Computed values

* ZnPtRhHf (space group #119): DFT (PBEsol) cell volume per atom 15.3 Å³ per atom